At the r²SCAN level, vacancy-mediated migration of Ir in tetragonal Ru<sub>2</sub>Al<sub>3</sub> (space group I4/mmm, #139) (on Al's site, paired with a vacancy of Al) (remark: not checked against measurements; an upper bound; activation energies built on it missed their lab check) shows a migration barrier within the (001) plane of 1.45 eV, an upper bound on the barrier to 3D long-range migration, E<sub>m</sub> of 2.99 eV and a highest transition-state energy among the impurity hops, referenced to the ground-state impurity–vacancy complex of 0.71 eV. According to r²SCAN+rVV10 on rev-vdW-DF2 geometries, an ordered monolayer of the sulfonic acid C18H38O3S (R-SO3H → RSO3* + ½ H2, R = octadecyl) on clean W(110) single-crystal surface (3.54 molecules per nm², 1 per cell) (remark: not checked against measurements) has a monolayer formation energy per molecule from the uncoated substrate and the vapor (negative values favorable) of -4.05 eV and a work function of the bare surface of 5.02 eV. According to RPBE, a Ge dangling bond (backed by two Ge and one Si) near the interface of SiO2 on relaxed Si0.25Ge0.75(001) (0.5 Å into the Si0.25Ge0.75 from interface 2, total charge 0, reaction: Ge• + HCl → Ge-Cl + H) (remark: one path at one site in one model; the released atom ends up bonded, not free; more than one step, with one saddle converged; not checked against measurements) has an activation energy of the reverse reaction of 0.98 eV. According to B3LYP-D4/C-PCM with no outer waters, [Co(SO<sub>4</sub>)<sub>2</sub>(H<sub>2</sub>O)<sub>4</sub>]⁻ in aqueous solution (octahedral, singlet, ligand bound by 2 sulfuryl O; ligand, in any protonation state: sulfate) has an O–H bond length of the H with the most positive partial charge of 0.973 Å, a zero point energy E<sub>ZP</sub> of 368.8 kJ/mol and a CN of Co of 6. At the harmonic transition-state theory on RPBE//rev-vdW-DF2 level, the reaction AlH3(N(CH3)3)* → AlH2(N(CH3)3)* + H* on Al-terminated θ-CuAl2(001) precovered with 21.9 Cu per nm² (1.46 nm² cell) (remark: the layer has a lower arrangement that the search missed; the surface itself rearranges; counts from the reactant's rearranged layer; the layer is metastable; may be too fast, as any rise to the separated fragments isn't counted) shows a log10 of the fraction of gas-phase collisions with the surface that lead to reaction at 300 °C of 0.0. At the r²SCAN level, In on Ta's site in amorphous Cu50Ta50 (mean over sites) (remark: not checked against measurements; a learned potential made the glass; only 2 sites gave a value) shows a formation energy of the substitutional atom, bulk In and Ta references of 0.42 eV. According to r²SCAN, the 12 non-hydroxyl O atoms (those within 4 Å of the defect) at interstitial H (charge +1; as a hydroxyl; nearest metals Ga at 2.5 Å, Ga at 2.5 Å, Zn at 2.6 Å, In at 2.7 Å and In at 2.7 Å) in amorphous indium gallium zinc oxide with an atomic ratio of In:Ga:Zn = 2:1:2 (remark: not checked against measurements; a learned potential made the glass; includes a lasting rearrangement of the glass; without the cell's charged background, about 0.2 eV higher per unit of positive charge) has a mean initial-state ΔE<sub>B</sub>(O 1s) relative to the same atoms with no defect of -0.13 eV. According to LAK on r²SCAN geometries, an O atom (bonded to 2 Ga and 1 Zn; 2.74 Å from the defect) at an O vacancy (charge 0; the missing O was bonded to 3 Ga and 1 Zn; nearest metals Ga at 1.6 Å, Ga at 1.7 Å, Ga at 2.1 Å, Zn at 2.4 Å and Ga at 3.1 Å) in amorphous Ga-Zn mixed oxide with a molar Ga-to-Zn ratio of 1:2 (remark: such values missed their lab check; a learned potential made the glass) has a nuclear quadrupole coupling constant C_Q of ¹⁷O of 4.53 MHz. At the r²SCAN level, an In atom (with a share of the trapped electrons; neighbours O at 2.13, 2.14, 2.15 and 2.33 Å; nearest metal In at 2.74 Å; 4.39 Å from the defect) at interstitial H (charge -1; as a hydroxyl; nearest metals Ga at 2.4 Å, In at 2.6 Å, In at 2.7 Å, In at 2.7 Å and In at 3.2 Å) in amorphous indium gallium zinc oxide with an atomic ratio of In:Ga:Zn = 10:1:1 (remark: such values missed their lab check, which had only other elements; a learned potential made the glass; metals trap two of the electrons, and in HSE06 such forms are almost never as stable as charge +1; includes a lasting rearrangement of the glass) shows a QCC C_Q for In-115 of -163 MHz and an asymmetry parameter of the nuclear quadrupole interaction of 0.48. At the r²SCAN level, Cr on Si's site in 3C-SiC (space group F-43m) (charge +1, 1 unpaired electron) shows a nearest-neighbor Cr–C distance (4 C atoms) of 1.90 Å and a radial force constant k<sub>r</sub> between Cr and each of its 4 nearest C neighbours of 11.4 eV/Å². At the r²SCAN+rVV10 level, the reaction O-InMe2* + H2O → O-InMe(OH)* + CH4 (co-reactant's ligand exchange; following O-H* + InMe3 → O-InMe2* + CH4; the grafted In is bonded to one O and one OH of the surface) on hydroxylated monoclinic HfO<sub>2</sub>(-111) surface bearing 2.3 terminal OH and 2.3 bridging OH per nm² (1.31 nm² cell) (remark: this method missed its lab check on barriers; a higher saddle may lie on the way; a lower path may exist; the barrier may be largely the molecule's release from another site) shows an E<sub>act</sub> (adsorbed reactants → TS) of 1.17 eV, an energy of the activated complex with the isolated reactants taken as zero of -0.25 eV and a back-reaction barrier from the surface-bound products of 1.73 eV. According to HISS + transition-state theory with r²SCAN prefactors, interstitial hydrogen in amorphous indium gallium zinc oxide (In:Ga:Zn = 2:1:1) (mean over samples) (remark: a learned potential made the glass; the activation energy is too high, to judge by measurements) has a log10 of the defect diffusion coefficient in cm²/s for charge state +1 at 100 °C of -19.4 and a log10 of the defect diffusion coefficient in cm²/s for charge state +1 at 200 °C of -15.5.